Computed values

We ran PBEsol on In5GaAlSb7 [R3m] (same cell size and shape as In5GaAlAs7) and found that its average DOS within approximately ±0.4 eV of the Fermi level is 0.442 states/eV per atom.
We ran PBEsol on ZrNbCAs [P-3m1] ((10-10) in-plane biaxial strain of +1.2%) and found that its average volume per atom is 15 Å^3/atom.
We ran vdW-DF-C09 on Li2SiWO6 [R-3] (ordered R-3 structure with 0% unlike-atom pairs) (remark: doubtful: it includes the strain energy of another functional's geometry) and found that its ΔE vs. R3 order is 183.4 meV atom⁻¹.
We ran MACE-MPA-0+D3(BJ) (machine-learned potential) on Hf3ZrS3Se5 [Cm] and found that its average volume per atom is 23 Å^3/atom.
We ran r²SCAN on Sr2Co2In [Immm] (non-spin-polarized) and found that its cell length a is 4.290 Å, its lattice constant b is 5.552 Å, its lattice constant c is 9.760 Å, its mass density is 5.828 g/cm³ and its mean nearest-neighbour (NN) spacing is 2.679 Å.
When CuZnHgBSe4 [I-4] is calculated with WC (remark: doubtful: it includes the strain energy of another functional's geometry), the E_f is -0.3 eV atom⁻¹.
We ran HSE06 on Ag2ZnSiSSe3 [Cc] and found that its E − E(Cm order, 67% unlike pairs) is -6.883 meV atom⁻¹.
When Ca2Nb2SnGe [Cmcm] (+0.5% [010] uniaxial strain) is calculated with r²SCAN, the average DOS within approximately ±0.4 eV of the Fermi level is 0.607 states/eV per atom, the strain energy per atom is 0.150 meV atom⁻¹ and the uniaxial stress (tension positive) is 0.410 GPa.
We ran PET-MAD-S 1.6+D3(BJ) (machine-learned potential) on In3Al2P2As3 [Imm2] and found that its elastic-constant Debye temperature TD is 304.9 K.
We ran HSE06 on CoNiZnO4 [Imma] and found that its net magnetization is 0.1 μB per atom.
We ran PET-OMat-S (machine-learned potential) on BaCrSe3 [Pm-3m] (remark: not the ground state) and found that its incompressibility is 49 GPa.
When SnPo [F-43m] is calculated with r²SCAN, the E_f is 0.1 eV atom⁻¹.